We ran RPBE//r²SCAN+rVV10 on the reaction C2H5O* + H2 → EtOH + H* at a full inhibitor layer of ethanol (bound by EtOH → C2H5O* + ½ H2; 6.7 per nm²) on bare W(110) (1.48 nm² cell) (remark: r2SCAN+rVV10 missed its lab check on layers' densities and losses; a barrierless path may exist; the saddle may be that of another motion) and found that its transition-state energy relative to the separated reactants is 0.63 eV and its max ΔE‡ from a minimum on the path is 1.48 eV.
We ran r2SCAN on an O atom (bonded to 1 In, 1 Ga and 1 Zn; 3.04 Å from the defect) at interstitial H (charge -1; as H on metal; nearest metals In at 1.8 Å, Zn at 1.9 Å, Zn at 2.1 Å, Zn at 2.3 Å and In at 3.2 Å) in a-InGaZnO4 (cooling rate 3 K/ps) (remark: not checked against measurements; a learned potential made the glass; usually not the lowest form at this charge; includes a lasting rearrangement of the glass; without the cell's charged background, about 0.2 eV higher per unit of positive charge; with the core hole its sign may differ) and found that its initial-state ΔBE(O 1s) vs. the O mean in the defect-free film is -0.64 eV and its defect-induced initial-state shift in the O 1s binding energy of the same atom is -0.35 eV.
We ran transition-state theory on r²SCAN+rVV10 on the reaction Hf(OtBu)4 → Hf(OtBu)3* + OtBu* (Hf(OtBu)4 = tetrakis(tert-butoxo)hafnium) at a full inhibitor layer of ethanol (bound by EtOH → C2H5O* + ½ H2; 4.7 per nm²) on pristine Cu(111) (1.48 nm² cell, gas at 10 Pa) (remark: not checked against measurements; the inhibitors move aside, over an unknown barrier; with estimated vibrations) and found that its log10 of the pre-exponential factor for the reaction from the adsorbed state in s⁻¹ at 250 °C is 12.7 and its lg(k/s⁻¹) for the reaction starting from the adsorbed state, 250 °C is -17.4.
When rhombohedral InGaZnO4 (R3m) with Nb substituting for 11.1% of the Ga (1.4×10²¹ dopants per cm³) (crystal with Ga and Zn in separate layers, periodic array of neutral dopants, at the undoped r2SCAN lattice, site symmetry m, no spin-orbit coupling) is calculated with LAK on r²SCAN geometries (remark: the same calculation in HSE06 missed its lab check; another form is close in energy, and other methods may prefer it), the Moss–Burstein shift from rigid-band filling of the pure host to the same electron concentration is 1.323 eV, the Drude effective mass of the dopant-free host with as many conduction electrons, modelled with rigid bands is 0.466 m_e and the unscreened ħω_p (undoped host, rigid bands, same electron concentration) is 2.01 eV.
We ran optB88-vdW//rev-vdW-DF2 on RhO(Me-amd) adsorbed on Rh(111) (Me-amd: N,N'-dimethylacetamidinate) (remark: the same calculation in rev-vdW-DF2 missed its lab check) and found that its ΔE_form, energy zero set by solid Rh and CH4, NH3, H2O and H2 gases is 4.30 eV.
When Mg-doped polar orthorhombic HfO2 (Pca2₁) with Mg on 3.12% of cation sites and charge-compensating vacancies on 1.56% of O sites (clamped to the polar phase's (111) plane at +1% biaxial strain, in its own lowest orientation, one quasi-random Hf31MgO63 cell) is calculated with r²SCAN+rVV10, the cell volume per cation is 33.51 Å^3 and the σ∥ (mean in-plane stress, tensile positive) is 4.0 GPa.
We ran r²SCAN+rVV10 on a slab model of the tetragonal ZrO2 (001) surface (P42/nmc, free-standing, 4 cation layers) (indexed on a 3.6 × 3.6 × 5.2 Å cell, in-plane lattice relaxed, with areas as cut, bare) (remark: not checked against measurements) and found that its energy of the parent bulk crystal relative to the bulk monoclinic (P21/c) phase is 60.9 meV per cation.
When an O self-interstitial paired with a Sn-for-Si substitution in α-quartz silicon dioxide (charge +2, C1 symmetry, local vibrational mode: the only one, mainly a stretch of O-O) is calculated with PBEsol at r²SCAN's lattice (remark: its lab check passed, but had no case like this), the harmonic vibrational wavenumber is 1402 cm-1.
We ran ωB97M-V/SMD//B3LYP-D4 on the breaking of the Ge-H bond by aqueous OH⁻ in germanium modeled as the cluster GeH(GeH3)(OH)-H (3 further explicit waters, etchant at 1 mol/L, associative path) (remark: this method missed its lab check) and found that its ΔE_elec of the product complex vs. separated reactants is -39.9 kJ/mol.
When the O + Fe system (two neutral atoms in free space) (lowest electronic state found, relative to the separate atoms) is calculated with scalar-relativistic LDA (remark: not checked against measurements), the interatomic potential energy U(r) at r = 0.4 Å is 842.1 eV, the interatomic potential energy U(r) at r = 0.45 Å is 593.5 eV, the interatomic potential energy U(r) at r = 0.5 Å is 414.6 eV, the interatomic potential energy U(r) at r = 0.6 Å is 207.8 eV, the interatomic potential energy U(r) at r = 0.7 Å is 108.6 eV and the interatomic potential energy U(r) at r = 0.8 Å is 58.60 eV.
We ran ωB97X-D3(BJ) on gaseous InEt (name: ethylindium) and found that its Hirshfeld charge q(In) is 0.28 e and its q_Hirshfeld(Et) is -0.28 e.
We ran HSE06 ΔSCF on r²SCAN+rVV10 geometries on a C atom (in C7H7O; bonded to 3 C) of reacted benzaldehyde (turned into C7H7O (with H from the slab, on Si)) on H/Si(100)-(2×1) (1 ML, one H per dimer atom) (coverage 0.85 per nm²) (remark: its lab check passed, but had no case like this; other products may be lower) and found that its C 1s core-electron binding energy (CEBE) from the adsorbate-free substrate's vacuum level on a scale anchored to one measured line is 289.38 eV.